{"formula": "Zr2S3Se", "sg": "P3m1", "xc": "PET-OMAD-S+D3(BJ) (machine-learned potential)", "lowest ω_opt(Γ) (< 0 if imaginary) [cm^-1]": 40.63}
{"formula": "ordered Si0.5Ge0.5O2", "sg": "P63mc, No. 186", "xc": "PBE0@PBE", "calculated lowest direct bandgap [eV]": 6.723}